polar orthorhombic Hf0.5Zr0.5O2 (space group 29) with cation-site Mg at 6.25% and compensating O vacancies on 3.12% of the O sublattice (stress-free, Hf15Zr15Mg2O62 SQS supercell, one configuration) was studied in r2SCAN+rVV10, where its direction-averaged clamped-strain static permittivity equals 23.1, its κ along the long axis a (static, fixed strain) equals 19.6, its clamped static relative permittivity along b equals 23.7 and its static k value along the polar c axis at fixed strain equals 25.9.

monoclinic (P21/c) ZrO2 with Ga on 6.25% of the cation sites and Nb on 6.25% of the cation sites (stress-free, one quasi-random Zr28Ga2Nb2O64 cell) was studied in r2SCAN+rVV10, where its direction-averaged clamped-strain static permittivity equals 20.7, its smallest principal static relative permittivity, strain-clamped equals 16.8, its second-largest principal static permittivity at constant strain equals 21.8 and its largest principal static dielectric constant at fixed strain equals 23.4.

a (111)-stacked superlattice of SrO and BaO, both in the sodium chloride structure (single P-3m1 domain at 0 K, 2 then 1 cation planes repeated, cell clamped at its stress-free dimensions, pseudocubic axes c ≥ b ≥ a) was studied in DFT (LDA) (remark: not checked against measurements), where its mean static relative permittivity equals 28.0, its static dielectric constant perpendicular to the layers equals 26.4, its static dielectric constant along a equals 28.0, its static relative permittivity along the b axis equals 28.0 and its static dielectric tensor component ε_cc equals 28.0.

Within DFT-HSE06, monoclinic Hf0.5Zr0.5O2 (P21/c) alloyed with Y and W at 12.5% and 6.25% of the metal sites, respectively (stress-free, Hf13Zr13Y4W2O64 SQS supercell, one configuration) is found to have a direction-averaged clamped-strain static permittivity of 19.5, a smallest principal static relative permittivity, strain-clamped of 15.7, a second-largest principal static permittivity at constant strain of 20.4 and a largest principal static dielectric constant at fixed strain of 22.5.

Within DFT-PBEsol, Mn-doped m-HfO2 (P21/c), 6.25 cat% Mn, with 3.12% compensating O vacancies (stress-free, Hf30Mn2O62 SQS supercell, one configuration) is found to have a direction-averaged clamped-strain static permittivity of 17.9, a smallest principal static relative permittivity, strain-clamped of 15.5, a second-largest principal static permittivity at constant strain of 18.6 and a largest principal static dielectric constant at fixed strain of 19.6.

the 12-formula-unit anatase TiO2 cell containing 2 La_Ti and 1 oxygen vacancy (V_O) (lowest-energy configuration found, relaxed to zero stress, space group P1, parent anatase axes with a ≤ b, single domain at 0 K and constant strain) was studied in DFT (LDA) (remark: the same calculation in r2SCAN+rVV10 missed its lab check; the anatase cell is partly reconstructed), where its mean static relative permittivity equals 25.3, its static dielectric constant along a equals 28.0, its static relative permittivity along the b axis equals 26.0 and its static dielectric tensor component ε_cc equals 21.8.

BaZrO3 (perovskite) ((001) film at +2% biaxial strain, space group Fmmm, pseudocubic axes a ≤ b, single domain at 0 K and fixed strain) was studied in DFT-PBEsol (remark: not checked against measurements; its symmetry isn't settled), where its mean static relative permittivity equals 101, its zero-frequency dielectric constant for E ⊥ film plane equals 45.5, its static dielectric constant along a equals 109, its static relative permittivity along the b axis equals 147 and its static dielectric tensor component ε_cc equals 45.5.

Within DFT (LDA), the tetragonal polymorph of HfO2 (P42/nmc) with 9.38% of its cation sites taken by Y and 9.38% by P (stress-free, Hf26Y3P3O64 SQS supercell, one configuration) (remark: the same calculation in r2SCAN+rVV10 missed its lab check; the tetragonal cell is distorted, and is tetragonal only on average; the cell is held, and may deform if free) is found to have a direction-averaged clamped-strain static permittivity of 34.1, a smallest principal static relative permittivity, strain-clamped of 26.7, a second-largest principal static permittivity at constant strain of 28.4 and a largest principal static dielectric constant at fixed strain of 47.1.

Within DFT-PBEsol, polar orthorhombic ZrO2 (space group 29) with cation-site Ga at 6.25% and compensating O vacancies on 1.56% of the O sublattice ((001) film, ε_xx = ε_yy = -2%, single SQS cell (Zr30Ga2O63)) (remark: not checked against measurements) is found to have a direction-averaged clamped-strain static permittivity of 28.0, an out-of-plane static dielectric constant at fixed strain of 35.9, a tr(ε_∞)/3 of 5.45, a κ along the long axis a (static, fixed strain) of 21.5, a clamped static relative permittivity along b of 26.6 and a static k value along the polar c axis at fixed strain of 35.9.

Ti-doped tetragonal ZrO2 (P42/nmc) with 6.25% of the cation sites substituted (lattice-matched to the polar phase's (001) plane under 0% biaxial strain, own minimum-energy orientation, cation disorder from a single Zr30Ti2O64 SQS) was studied in DFT (LDA) (remark: the same calculation in r2SCAN+rVV10 missed its lab check), where its direction-averaged clamped-strain static permittivity equals 46.7, its clamped static out-of-plane κ for a fourfold axis lying in the film plane equals 61.8, its smallest principal static relative permittivity, strain-clamped equals 20.0, its second-largest principal static permittivity at constant strain equals 50.2 and its largest principal static dielectric constant at fixed strain equals 69.9.

Within DFT-PBEsol, Sc-doped m-ZrO2 (P21/c), 6.25 cat% Sc, with 1.56% compensating O vacancies (lattice-matched to the polar phase's (111) plane under 0% biaxial strain, own minimum-energy orientation, cation disorder from a single Zr30Sc2O63 SQS) (remark: not checked against measurements; the monoclinic phase is strongly distorted) is found to have a direction-averaged clamped-strain static permittivity of 27.3, a static relative permittivity perpendicular to the film, strain fixed, long axis ~55° and twofold axis ~55° from the normal, normal in its acute angle of 23.6, a tr(ε_∞)/3 of 5.25, a smallest principal static relative permittivity, strain-clamped of 18.4, a second-largest principal static permittivity at constant strain of 25.4 and a largest principal static dielectric constant at fixed strain of 38.3.

Within DFT-r2SCAN, polar o-HfO2 co-doped on the cation sublattice with In (12.5%) and Ta (12.5%) (stress-free, Hf24In4Ta4O64 SQS supercell, one configuration) is found to have a direction-averaged clamped-strain static permittivity of 22.8, a κ along the long axis a (static, fixed strain) of 20.0, a clamped static relative permittivity along b of 25.0 and a static k value along the polar c axis at fixed strain of 23.5.

monoclinic (P21/c) Hf0.5Zr0.5O2 with Si on 6.25% of the cation sites and uncompensated vacancies on 1.56% of the O sites (stress-free, one quasi-random Hf15Zr15Si2O63 cell) was studied in r2SCAN+rVV10 (remark: not checked against measurements), where its direction-averaged clamped-strain static permittivity equals 18.4, its tr(ε_∞)/3 equals 4.73, its smallest principal static relative permittivity, strain-clamped equals 15.6, its second-largest principal static permittivity at constant strain equals 18.7 and its largest principal static dielectric constant at fixed strain equals 20.9.

Be-doped m-ZrO2 (P21/c), 6.25 cat% Be, with 3.12% compensating O vacancies (stress-free, Zr30Be2O62 SQS supercell, one configuration) was studied in DFT-PBEsol, where its direction-averaged clamped-strain static permittivity equals 19.1, its smallest principal static relative permittivity, strain-clamped equals 16.3, its second-largest principal static permittivity at constant strain equals 19.7 and its largest principal static dielectric constant at fixed strain equals 21.2.

Within DFT-r2SCAN, silicon-doped HfO2 in the polar Pca2_1 phase, Si on 3.12% of cation sites (stress-free, Hf31SiO64 SQS supercell, one configuration) is found to have a direction-averaged clamped-strain static permittivity of 22.8, a κ along the long axis a (static, fixed strain) of 19.5, a clamped static relative permittivity along b of 25.6 and a static k value along the polar c axis at fixed strain of 23.4.

monoclinic (P21/c) HfO2 with Sn on 6.25% of the cation sites and uncompensated vacancies on 3.12% of the O sites (stress-free, one quasi-random Hf30Sn2O62 cell) was studied in r2SCAN+rVV10 (remark: not checked against measurements), where its direction-averaged clamped-strain static permittivity equals 18.2, its tr(ε_∞)/3 equals 4.78, its smallest principal static relative permittivity, strain-clamped equals 15.4, its second-largest principal static permittivity at constant strain equals 19.0 and its largest principal static dielectric constant at fixed strain equals 20.3.